## CaGe3V (P6_3/mmc), (10-10)-oriented surface, d_slab = 21.3 Å
r²SCAN results
mean nearest-neighbor separation: 2.630 Å
slab thickness between the outermost nuclei: 20.24 Å
minimum atomic pair distance r_min: 2.517 Å

## CuPt-ordered AsIn2P, (11-20)-oriented surface, d_slab = 6.3 Å
r²SCAN results
mean nearest-neighbor separation: 2.561 Å
slab thickness between the outermost nuclei: 4.833 Å
minimum atomic pair distance r_min: 2.516 Å

## Bi2S3 (R-3c), (0001)-oriented surface, d_slab = 9.3 Å
HSE06 results
mean nearest-neighbor separation: 2.643 Å
slab thickness between the outermost nuclei: 7.775 Å
minimum atomic pair distance r_min: 2.552 Å

## Au3MgZr2, (101)-oriented film, film thickness ca. 12 Å, Miller indices {301} in the underlying tetragonal lattice, Ag substitution at the outermost Au positions
PBEsol results
mean nearest-neighbor separation: 2.838 Å
thickness d from the bottommost to the topmost atom: 11.09 Å
nearest-neighbour separation between a substitutional atom and the host film: 2.896 Å

## Mo3N2 (R-3m), (10-11) surface, 7.3 Å film
r²SCAN results
mean nearest-neighbor separation: 2.101 Å
slab thickness between the outermost nuclei: 5.895 Å
minimum atomic pair distance r_min: 2.085 Å

## CdGeS4Tl2 (I-42m), (001)-oriented surface, d_slab = 13.0 Å
r²SCAN results
mean nearest-neighbor separation: 2.497 Å
slab thickness between the outermost nuclei: 12.61 Å
minimum atomic pair distance r_min: 2.188 Å

## Cu2SnSr (R-3m), (11-20)-oriented surface, d_slab = 4.4 Å
r²SCAN results
mean nearest-neighbor separation: 2.658 Å
slab thickness between the outermost nuclei: 2.530 Å
minimum atomic pair distance r_min: 2.500 Å

## AgCs2F6Rh (Fm-3m), (110)-oriented surface, d_slab = 12.4 Å
HSE06 results
mean nearest-neighbor separation: 2.228 Å
slab thickness between the outermost nuclei: 11.97 Å
minimum atomic pair distance r_min: 1.940 Å

## Ag2BrCl3 (Pm), isolated sheet, layer count 2
r2SCAN+D3(BJ) results
mean nearest-neighbor separation: 2.488 Å
thickness d from the bottommost to the topmost atom: 8.691 Å
average layer spacing d_avg: 5.600 Å

## Ir5Ta (Cmmm), (010)-oriented surface, d_slab = 5.8 Å
r²SCAN results
mean nearest-neighbor separation: 2.668 Å
slab thickness between the outermost nuclei: 3.662 Å
minimum atomic pair distance r_min: 2.668 Å

## AuPd3Sn (C2/c), (001)-oriented surface, d_slab = 9.2 Å
r²SCAN results
mean nearest-neighbor separation: 2.736 Å
slab thickness between the outermost nuclei: 7.170 Å
minimum atomic pair distance r_min: 2.689 Å

## Fe3PdPt2, (101)-oriented film, film thickness ca. 10 Å, Miller indices {301} in the underlying tetragonal lattice, Mn substitution at the outermost Pt positions
PBEsol results
mean nearest-neighbor separation: 2.554 Å
thickness d from the bottommost to the topmost atom: 9.357 Å
nearest-neighbour separation between a substitutional atom and the host film: 2.526 Å

## BaSe2S (P-421m), (100) surface, 14.1 Å film
HSE06 results
mean nearest-neighbor separation: 2.483 Å
slab thickness between the outermost nuclei: 13.56 Å
minimum atomic pair distance r_min: 2.205 Å

## C4Mo2TiZr (C2/m), (010)-oriented surface, d_slab = 7.7 Å
PBEsol results
mean nearest-neighbor separation: 2.075 Å
slab thickness between the outermost nuclei: 6.243 Å
minimum atomic pair distance r_min: 1.972 Å

## CoPt3Ni3 (Imm2), (010) surface, 5.4 Å film
PBEsol results
mean nearest-neighbor separation: 2.484 Å
slab thickness between the outermost nuclei: 3.733 Å
minimum atomic pair distance r_min: 2.367 Å

## RhCo2Ni2Al5 (P4/mmm), (110) surface, 8.1 Å film
r²SCAN results
mean nearest-neighbor separation: 2.435 Å
slab thickness between the outermost nuclei: 6.226 Å
minimum atomic pair distance r_min: 2.371 Å

## NaGdSe2 (R-3m), (11-20) surface, 4.1 Å film
PBEsol results
mean nearest-neighbor separation: 2.739 Å
slab thickness between the outermost nuclei: 2.312 Å
minimum atomic pair distance r_min: 2.696 Å

## AgGaSTe (Cc), (010)-oriented surface, d_slab = 12.7 Å
HSE06 results
mean nearest-neighbor separation: 2.445 Å
slab thickness between the outermost nuclei: 12.00 Å
minimum atomic pair distance r_min: 2.271 Å

## Al5CoRh4 (P4/mmm), (101)-oriented surface, d_slab = 11.6 Å
r²SCAN results
mean nearest-neighbor separation: 2.477 Å
slab thickness between the outermost nuclei: 10.78 Å
minimum atomic pair distance r_min: 2.349 Å

## In2NiSc2Sn4 (Cmmm), (100)-oriented surface, d_slab = 8.5 Å
r²SCAN results
mean nearest-neighbor separation: 2.781 Å
slab thickness between the outermost nuclei: 6.645 Å
minimum atomic pair distance r_min: 2.596 Å

## Ca2CdO3 (P-3m1), (10-10) surface, 11.7 Å film
HSE06 results
mean nearest-neighbor separation: 2.249 Å
slab thickness between the outermost nuclei: 10.43 Å
minimum atomic pair distance r_min: 2.116 Å

## scheelite-type O4VY, (101)-oriented surface, d_slab = 4.6 Å
HSE06 results
mean nearest-neighbor separation: 1.777 Å
slab thickness between the outermost nuclei: 4.086 Å
minimum atomic pair distance r_min: 1.668 Å

## CoPd2 (Immm), (001)-oriented surface, d_slab = 12.1 Å
PBEsol results
mean nearest-neighbor separation: 2.602 Å
slab thickness between the outermost nuclei: 10.65 Å
minimum atomic pair distance r_min: 2.585 Å

## Fe4Si2Zr (P4_2/mnm), (001)-oriented surface, d_slab = 7.3 Å
r²SCAN results
mean nearest-neighbor separation: 2.417 Å
slab thickness between the outermost nuclei: 5.917 Å
minimum atomic pair distance r_min: 2.335 Å

## AuSbSn3 (P2_1/c), (010)-oriented surface, d_slab = 8.9 Å
r²SCAN results
mean nearest-neighbor separation: 2.797 Å
slab thickness between the outermost nuclei: 7.907 Å
minimum atomic pair distance r_min: 2.713 Å

## La2Pd2O5 (P42/m), (110) surface, 9.4 Å film
HSE06 results
mean nearest-neighbor separation: 2.121 Å
slab thickness between the outermost nuclei: 8.165 Å
minimum atomic pair distance r_min: 1.995 Å

## C5Ta2Zr3, (100)-oriented film, film thickness ~14 Å, {211}-oriented with respect to the parent cubic axes, Cr in place of the outermost Ta
PBEsol results
mean nearest-neighbor separation: 2.144 Å
thickness d from the bottommost to the topmost atom: 12.75 Å
nearest-neighbour separation between a substitutional atom and the host film: 1.887 Å

## Cu5Rh (C2/m), (010)-oriented surface, d_slab = 5.4 Å
r²SCAN results
mean nearest-neighbor separation: 2.498 Å
slab thickness between the outermost nuclei: 3.801 Å
minimum atomic pair distance r_min: 2.481 Å

## MnS2 (R-3m), sheet, 4 layers
rVV10 results
mean nearest-neighbor separation: 2.352 Å
thickness d from the bottommost to the topmost atom: 20.98 Å
average layer spacing d_avg: 6.104 Å

## LaAu, (001) film, about 9 Å thick, with Cu for the outermost Au
PBEsol results
mean nearest-neighbor separation: 2.864 Å
thickness d from the bottommost to the topmost atom: 7.240 Å
nearest-neighbour separation between a substitutional atom and the host film: 2.740 Å

## Se2Te (C2/m), isolated sheet, layer count 2
r2SCAN+D3(BJ) results
mean nearest-neighbor separation: 2.524 Å
thickness d from the bottommost to the topmost atom: 6.031 Å
average layer spacing d_avg: 4.222 Å

## AgGaS4Zn2 (I-42m), (100)-oriented surface, d_slab = 5.5 Å
HSE06 results
mean nearest-neighbor separation: 2.248 Å
slab thickness between the outermost nuclei: 5.602 Å
minimum atomic pair distance r_min: 2.190 Å